Calculated properties

| formula | symmetry | system | method | remark | result |
|---|---|---|---|---|---|
| Sr3Rh4Zn2 | - | (001) film, about 8 Å thick (on the ordered crystal's own axes), with Pt for the outermost Rh | MS0 | doubtful | near-Fermi-level density of states (DOS, window half-width ≈ 0.2 eV) 0.652 states/eV per atom |
| Cu₂Sn₃ | - | (0001)-oriented film, about 13 Å thick, with Al for the outermost Sn | HSE06 hybrid DFT | - | vacuum work function 4.15 eV |
| orthorhombic Cs₂Se | Fdd2 | - | PET-OMAD-S (machine-learned potential) | - | heat of formation -1.03 eV per atom |
| triclinic CaSn₂S₅(010) slab | P1̄ | 12.8 Å film | HSE06 hybrid DFT | - | conduction band minimum below the vacuum level 4.92 eV |
| Ca3SnSe4 | P4/mmm | - | HSE06 hybrid DFT | - | heat of formation -1.75 eV per atom |
| tetragonal BSi₂P | I4̄2d | As replacing P (As_P), 1 in 16 | HSE06 hybrid DFT | doubtful: it includes the strain energy of another functional's geometry | energy of substitution 0.48 eV |
| Sc3Ru3BP2 | P-62m | (10-10) surface, 22.6 Å film | HSE12s | - | calculated bandgap energy 0.00 eV |
| AgAu7Sn8Sb8 | P1 | - | optPBE-vdW | doubtful: it includes the strain energy of another functional's geometry | heat of formation -0.05 eV per atom |
| tetragonal Zr₃Fe₂Ir | P4/mmm | - | GGA-PBEsol | - | c13 139.7 GPa; c33 254.8 GPa; c44 46.23 GPa; maximum spin magnetic moment on a single atom 0.806 μ_B; Poisson's ratio (Voigt–Reuss–Hill average) 0.369; longitudinal wave speed c_L in a polycrystal 4.930 km/s |
| CaZnGe | P63/mmc | neutral Ca vacancy, 24-atom cell, from the pure elements | r2SCAN+SOC | - | ΔE_f 3.49 eV |
| SnAt₂ | - | 2D sheet | SOGGA | - | valence band maximum below the vacuum level 5.47 eV |
| monoclinic NaLa₂RuO₆ | P2₁/c | - | r2SCAN meta-GGA | not the ground state | calculated maximum gap around the Fermi energy 1.174 eV; calculated electronic gap between occupied and empty levels 1.174 eV |